crystal; space group; system; theory; result; measured
LaAu3As2; C2/m; -; GGA-PBEsol; "cell length a 16.10 Å; unit-cell parameter b 4.410 Å; c lattice constant 7.782 Å; calculated density 11.70 g/cm^3; average distance from each atom to its closest neighbor 2.620 Å; cell angle beta (conventional cell) 115.3 deg"; -
Al4InGaP4As2; Cm; +3% uniaxial strain parallel to [001]; r²SCAN; "cell length a 20.65 Å; unit-cell parameter b 3.929 Å; c lattice constant 7.074 Å; calculated density 3.502 g/cm^3; average distance from each atom to its closest neighbor 2.401 Å; shortest Al–X distance (X in the first shell) 2.355 Å"; -
Sr2GeO2Te2; C2/m; under 6 GPa; HSE; "cell length a 11.71 Å; unit-cell parameter b 3.970 Å; c lattice constant 7.450 Å; calculated density 6.056 g/cm^3; average distance from each atom to its closest neighbor 2.272 Å; shortest Sr–X distance (X in the first shell) 2.440 Å"; -
InGa6As5Bi2; Imm2; +2.25% (001) biaxial strain; r²SCAN; "cell length a 4.253 Å; unit-cell parameter b 4.285 Å; c lattice constant 40.84 Å; calculated density 5.914 g/cm^3; average distance from each atom to its closest neighbor 2.562 Å; shortest As–X distance (X in the first shell) 2.513 Å"; -
chalcopyrite AgInS2; I-42d; +1.5% biaxial strain in the (001) plane; HSE; "cell length a 6.000 Å; c lattice constant 11.11 Å; calculated density 4.766 g/cm^3; average distance from each atom to its closest neighbor 2.507 Å; shortest S–X distance (X in the first shell) 2.478 Å; first-shell S bond distance (max.) 2.594 Å"; unstrained AgInS2 (chalcopyrite, I-42d): a = 5.828, c = 11.19 Å (298 K, low-temperature form), density = 5 g/cm³ (X-ray)
Sr2Rh2GeSi; P4mm; -3% (001) biaxial strain; r²SCAN; "cell length a 3.985 Å; c lattice constant 9.255 Å; calculated density 5.442 g/cm^3; average distance from each atom to its closest neighbor 2.644 Å; shortest Rh–X distance (X in the first shell) 2.337 Å; first-shell Rh bond distance (max.) 2.439 Å"; -
Cr2Ga2SeS5; Cm; without spin polarization; r2SCAN+rVV10; "cell length a 16.84 Å; unit-cell parameter b 3.412 Å; c lattice constant 6.231 Å; calculated density 4.508 g/cm^3; average distance from each atom to its closest neighbor 2.248 Å"; -
CTe2; P42/mnm; under 2 GPa; r2SCAN+rVV10; "cell length a 5.503 Å; c lattice constant 5.917 Å; calculated density 4.952 g/cm^3; average distance from each atom to its closest neighbor 1.897 Å; first-shell ⟨d⟩ at the Te site 1.897 Å"; -
IBr3; P-1; under 3 GPa; HSE06+D3; "cell length a 5.424 Å; unit-cell parameter b 5.799 Å; c lattice constant 8.395 Å; calculated density 5.045 g/cm^3; average distance from each atom to its closest neighbor 2.586 Å; shortest I–X distance (X in the first shell) 2.496 Å"; -
Cd3Zn3Se5Te; P3m1; +1.6% (0001) biaxial strain; HSE; "cell length a 4.301 Å; c lattice constant 20.66 Å; calculated density 5.298 g/cm^3; average distance from each atom to its closest neighbor 2.555 Å; shortest Se–X distance (X in the first shell) 2.468 Å; first-shell Se bond distance (max.) 2.663 Å"; -
Zr2Pt2Se5Te3; P3m1; +2.4% biaxial strain in the (0001) plane; r2SCAN+D3(BJ); "cell length a 3.949 Å; c lattice constant 22.72 Å; calculated density 7.306 g/cm^3; average distance from each atom to its closest neighbor 2.681 Å; shortest Pt–X distance (X in the first shell) 2.593 Å; first-shell Pt bond distance (max.) 2.658 Å"; -
SmCo3B2; P6/mmm; -1.2% uniaxial strain parallel to [0001]; GGA-PBEsol; "cell length a 5.074 Å; c lattice constant 2.857 Å; calculated density 9.092 g/cm^3; average distance from each atom to its closest neighbor 2.181 Å; shortest Sm–X distance (X in the first shell) 2.857 Å; first-shell Sm bond distance (max.) 2.930 Å"; unstrained SmCo3B2 (P6/mmm): a = 5.079 Å (298 K)